Computed values

compound & case & functional & remark & result \\
\hline
amorphous In-Ga-Zn oxide (In:Ga:Zn = 2:1:1) & O atom (bonded to 4 In at 2.14 to 2.38 Å), defect-free, quenched sample 8 & HSE06 on r2SCAN geometries & such values missed their lab check; a learned potential made the glass & quadrupole coupling C_Q of ¹⁷O 2.95 MHz \\
non-crystalline In–Ga–Zn oxide with [In]:[Ga]:[Zn] = 1:4:1 & O atom (bonded to 1 In and 2 Ga; 3.85 Å from the defect) at an O vacancy holding one H (charge -1; as H on metal; the missing O was bonded to 1 In and 2 Ga; nearest metals In at 1.8 Å, Ga at 1.8 Å, Ga at 2.4 Å, Ga at 3.2 Å and Ga at 3.3 Å) & LAK on r2SCAN geometries & such values missed their lab check; a learned potential made the glass; metals trap two of the electrons, and in HSE06 such forms are almost never as stable as charge +1 & quadrupole coupling C_Q of ¹⁷O 4.74 MHz \\
non-crystalline In–Ga–Zn oxide with [In]:[Ga]:[Zn] = 1:2:1 & O atom (bonded to 1 In and 2 Ga at 1.83 to 2.17 Å) (the higher in coupling of 2 such), defect-free, quenched sample 5 & HSE06 on r2SCAN geometries & such values missed their lab check; a learned potential made the glass & quadrupole coupling C_Q of ¹⁷O 5.77 MHz \\
amorphous In-Ga oxide (In:Ga = 1:2) & O atom (bonded to 2 In and 2 Ga; 3.52 Å from the defect) at an O vacancy holding two H (charge +2; as one H on metal and a hydroxyl; the missing O was bonded to 3 Ga; nearest metals Ga at 2.0 Å, Ga at 2.1 Å, Ga at 2.3 Å, Ga at 2.8 Å and Ga at 3.1 Å) & LAK on r2SCAN geometries & such values missed their lab check; a learned potential made the glass & quadrupole coupling C_Q of ¹⁷O 4.24 MHz \\
amorphous In-Ga mixed oxide with a molar In-to-Ga ratio of 1:5 & O atom (bonded to 1 In and 2 Ga; 3.22 Å from the defect) at interstitial H (charge +1; as a hydroxyl; nearest metals Ga at 2.4 Å, In at 2.6 Å, Ga at 2.7 Å, Ga at 2.9 Å and Ga at 3.0 Å) & LAK on r2SCAN geometries & such values missed their lab check; a learned potential made the glass; the sign means little, as η is near 1 & quadrupole coupling C_Q of ¹⁷O 2.99 MHz \\
non-crystalline In–Ga–Zn oxide with [In]:[Ga]:[Zn] = 5:1:6 & O atom (bonded to 1 In, 1 Ga and 1 Zn; 3.00 Å from the defect) at an O vacancy (charge 0; the missing O was bonded to 3 In; nearest metals In at 1.5 Å, In at 2.2 Å, In at 2.6 Å, In at 3.5 Å and Zn at 3.5 Å) & r2SCAN & such values missed their lab check; a learned potential made the glass; includes a lasting rearrangement of the glass & quadrupole coupling C_Q of ¹⁷O 3.70 MHz; field-gradient asymmetry η 0.30 \\
amorphous Ga-Zn oxide (Ga:Zn = 5:1) & O atom (bonded to 2 Ga and 1 Zn at 1.84 to 1.97 Å), defect-free, quenched sample 5 & HSE06 on r2SCAN geometries & such values missed their lab check; a learned potential made the glass & quadrupole coupling C_Q of ¹⁷O 5.73 MHz \\
amorphous Ga-Zn mixed oxide with a molar Ga-to-Zn ratio of 2:1 & O atom (bonded to 2 Ga and 1 Zn; 3.58 Å from the defect) at interstitial H (charge +1; as a hydroxyl; nearest metals Ga at 2.4 Å, Ga at 2.6 Å, Zn at 2.6 Å, Ga at 2.6 Å and Zn at 3.2 Å) & LAK on r2SCAN geometries & such values missed their lab check; a learned potential made the glass & quadrupole coupling C_Q of ¹⁷O 4.76 MHz \\
amorphous Ga-Zn mixed oxide with a molar Ga-to-Zn ratio of 1:2 & O atom (bonded to 2 Ga and 1 Zn at 1.84 to 1.98 Å), defect-free, quenched sample 5 & HSE06 on r2SCAN geometries & such values missed their lab check; a learned potential made the glass & quadrupole coupling C_Q of ¹⁷O 5.36 MHz \\
amorphous In-Ga mixed oxide with a molar In-to-Ga ratio of 1:1 & O atom (bonded to 2 In and 1 Ga; 2.99 Å from the defect) at an O vacancy (charge 0; the missing O was bonded to 3 Ga; nearest metals Ga at 1.4 Å, Ga at 1.9 Å, Ga at 2.3 Å, In at 3.4 Å and Ga at 3.7 Å) & r2SCAN & such values missed their lab check; a learned potential made the glass & quadrupole coupling C_Q of ¹⁷O 4.63 MHz; field-gradient asymmetry η 0.83 \\
amorphous In-Zn oxide (In:Zn = 5:1) & O atom (bonded to 3 In; 2.98 Å from the defect) at interstitial H (charge -1; as H on metal; nearest metals In at 1.9 Å, In at 2.0 Å, In at 2.9 Å, Zn at 3.1 Å and Zn at 3.4 Å) & r2SCAN & such values missed their lab check; a learned potential made the glass; usually not the lowest form at this charge & quadrupole coupling C_Q of ¹⁷O 5.33 MHz; field-gradient asymmetry η 0.27 \\
In2O3 (amorphous) & O atom (bonded to 3 In; 3.06 Å from the defect) at an O vacancy (charge +2; the missing O was bonded to 3 In; nearest metals In at 2.3 Å, In at 2.3 Å, In at 2.6 Å, In at 3.0 Å and In at 3.5 Å) & HSE06 on r2SCAN geometries & such values missed their lab check; a learned potential made the glass; includes a lasting rearrangement of the glass & quadrupole coupling C_Q of ¹⁷O 3.46 MHz \\
amorphous In-Ga-Zn oxide (In:Ga:Zn = 3:2:1) & O atom (bonded to 3 In; 3.12 Å from the defect) at an O vacancy holding one H (charge +1; as H on metal; the missing O was bonded to 2 In and 2 Ga; nearest metals Ga at 1.8 Å, Ga at 2.1 Å, In at 2.5 Å, In at 2.6 Å and In at 3.6 Å) & HSE06 on r2SCAN geometries & such values missed their lab check; a learned potential made the glass & quadrupole coupling C_Q of ¹⁷O 6.83 MHz \\
amorphous In-Zn mixed oxide with a molar In-to-Zn ratio of 1:2 & O atom (bonded to 1 In and 3 Zn; 3.50 Å from the defect) at an O vacancy holding two H (charge +2; as one H on metal and a hydroxyl; the missing O was bonded to 1 In and 3 Zn; nearest metals Zn at 1.9 Å, Zn at 2.0 Å, In at 2.2 Å, Zn at 2.2 Å and Zn at 2.8 Å) & r2SCAN & such values missed their lab check; a learned potential made the glass & quadrupole coupling C_Q of ¹⁷O 1.66 MHz; field-gradient asymmetry η 0.14 \\
amorphous In-Ga-Zn oxide (In:Ga:Zn = 2:3:1) & O atom (bonded to 1 In and 2 Ga; 3.70 Å from the defect) at an O vacancy (charge 0; the missing O was bonded to 2 In and 1 Ga; nearest metals Ga at 1.5 Å, In at 2.4 Å, In at 2.5 Å, Zn at 2.9 Å and Ga at 2.9 Å) & LAK on r2SCAN geometries & such values missed their lab check; a learned potential made the glass & quadrupole coupling C_Q of ¹⁷O 4.32 MHz \\
Ga2O3 (amorphous) & O atom (bonded to 4 Ga; 3.75 Å from the defect) at an O vacancy holding two H (charge +2; as one H on metal and a hydroxyl; the missing O was bonded to 3 Ga; nearest metals Ga at 1.7 Å, Ga at 2.1 Å, Ga at 2.9 Å, Ga at 3.3 Å and Ga at 3.4 Å) & HSE06 on r2SCAN geometries & such values missed their lab check; a learned potential made the glass; the sign means little, as η is near 1 & quadrupole coupling C_Q of ¹⁷O -2.68 MHz \\
amorphous In-Zn oxide (In:Zn = 2:1) & O atom (bonded to 3 In and 1 Zn; 2.38 Å from the defect) at an O vacancy holding one H (charge -1; as H on metal; the missing O was bonded to 4 In; nearest metals In at 2.0 Å, In at 2.2 Å, In at 2.3 Å, In at 2.6 Å and Zn at 3.5 Å) & LAK on r2SCAN geometries & such values missed their lab check; a learned potential made the glass; it may ionize in a larger cell; metals trap two of the electrons, and in HSE06 such forms are almost never as stable as charge +1 & quadrupole coupling C_Q of ¹⁷O 4.56 MHz \\
amorphous In-Ga-Zn oxide (In:Ga:Zn = 1:1:2) & O atom (bonded to 1 Ga and 2 Zn; 3.20 Å from the defect) at interstitial H (charge -1; as a hydroxyl; nearest metals Zn at 2.5 Å, Zn at 2.6 Å, Zn at 2.6 Å, Zn at 2.6 Å and In at 2.7 Å) & r2SCAN & such values missed their lab check; a learned potential made the glass; it may ionize in a larger cell; metals trap two of the electrons, and in HSE06 such forms are almost never as stable as charge +1; includes a lasting rearrangement of the glass & quadrupole coupling C_Q of ¹⁷O -4.18 MHz; field-gradient asymmetry η 0.81 \\
amorphous Ga-Zn mixed oxide with a molar Ga-to-Zn ratio of 1:5 & O atom (bonded to 4 Zn; 3.24 Å from the defect) at an O vacancy holding one H (charge +1; as H on metal; the missing O was bonded to 1 Ga and 3 Zn; nearest metals Ga at 1.8 Å, Zn at 2.1 Å, Zn at 2.6 Å, Zn at 2.8 Å and Ga at 3.2 Å) & r2SCAN & such values missed their lab check; a learned potential made the glass & quadrupole coupling C_Q of ¹⁷O 4.77 MHz; field-gradient asymmetry η 0.26 \\
amorphous In-Ga mixed oxide with a molar In-to-Ga ratio of 2:1 & O atom (bonded to 3 In; 3.38 Å from the defect) at interstitial H (charge -1; as H on metal; nearest metals Ga at 1.6 Å, In at 2.3 Å, In at 2.9 Å, In at 3.5 Å and In at 3.6 Å) & r2SCAN & such values missed their lab check; a learned potential made the glass; usually not the lowest form at this charge; includes a lasting rearrangement of the glass & quadrupole coupling C_Q of ¹⁷O 3.76 MHz; field-gradient asymmetry η 0.60 \\
non-crystalline In–Ga–Zn oxide with [In]:[Ga]:[Zn] = 3:1:1 & O atom (bonded to 3 In and 1 Zn; to 3 In without the defect; 2.22 Å from the defect) at an O vacancy with one H 3.9 Å away (charge +1; as H on metal; the missing O was bonded to 1 In and 3 Zn; the metals nearest to the vacant site are Zn at 2.0 Å, Zn at 2.1 Å, Zn at 2.4 Å, In at 2.5 Å and In at 3.0 Å) & r2SCAN & such values missed their lab check; a learned potential made the glass & quadrupole coupling C_Q of ¹⁷O 2.65 MHz; field-gradient asymmetry η 0.87 \\
non-crystalline In–Ga–Zn oxide with [In]:[Ga]:[Zn] = 2:1:3 & O atom (bonded to 1 In, 1 Ga and 2 Zn; 2.98 Å from the defect) at an O vacancy with one H 2.6 Å away (charge -1; as H on metal; the missing O was bonded to 3 In and 1 Zn; the metals nearest to the vacant site are In at 1.8 Å, Zn at 2.3 Å, In at 2.3 Å, In at 2.6 Å and Zn at 2.8 Å) & r2SCAN & such values missed their lab check; a learned potential made the glass; it may ionize in a larger cell; metals trap two of the electrons, and in HSE06 such forms are almost never as stable as charge +1; the sign means little, as η is near 1 & quadrupole coupling C_Q of ¹⁷O -2.16 MHz; field-gradient asymmetry η 0.97 \\
amorphous In-Zn mixed oxide with a molar In-to-Zn ratio of 1:5 & O atom (bonded to 4 Zn at 1.93 to 2.00 Å), defect-free, quenched sample 5 & HSE06 on r2SCAN geometries & such values missed their lab check; a learned potential made the glass & quadrupole coupling C_Q of ¹⁷O -1.80 MHz \\
non-crystalline In–Ga–Zn oxide with [In]:[Ga]:[Zn] = 3:1:2 & O atom (bonded to 1 In, 1 Ga and 2 Zn; 2.91 Å from the defect) at interstitial H (charge -1; as a hydroxyl; nearest metals Ga at 2.4 Å, Ga at 2.5 Å, In at 2.6 Å, In at 2.7 Å and Zn at 3.2 Å) & r2SCAN & such values missed their lab check; a learned potential made the glass; it may ionize in a larger cell; metals trap two of the electrons, and in HSE06 such forms are almost never as stable as charge +1; the sign means little, as η is near 1 & quadrupole coupling C_Q of ¹⁷O -3.39 MHz; field-gradient asymmetry η 0.99 \\